Calculated properties

a-InGaZnO4 at a low density of 4.75 g/cm³, Zn atom (bonded to 4 O; 3.45 Å from the defect) at interstitial H (charge -1; as a hydroxyl; nearest metals Ga at 2.4 Å, In at 2.5 Å, In at 2.6 Å, In at 2.8 Å and Ga at 3.0 Å); LAK on r2SCAN geometries (remark: such values missed their lab check; a learned potential made the glass; it may ionize in a larger cell; metals trap two of the electrons, and in HSE06 such forms are almost never as stable as charge +1); zinc-67 quadrupolar coupling C_Q 19.8 MHz